{"compound": "C4H8N2O2Se", "space_group": "P-1, triclinic", "method": "r²SCAN+D4", "ΔHf [eV atom⁻¹]": -0.15}
{"compound": "Ni7Sn", "space_group": "P-6m2", "method": "SCAN+rVV10", "average DOS within approximately ±0.2 eV of the Fermi level [states/eV per atom]": 0.908, "spin polarization near EF [%]": -58.84, "maximum site-projected spin moment [Bohr magnetons]": 0.861}